PET-MAD-S 1.6 (machine-learned potential) predicts that S$_{Se}^{×}$ (next to 3 Nb) in trigonal Sn$_{2}$NbS$_{4}$Se$_{2}$ (#156) (36-site supercell, all Δμ = 0 relative to the elemental phases) (remark: doubtful: it includes the strain energy of another functional's geometry) has an E$_{f}$ of -0.3 eV.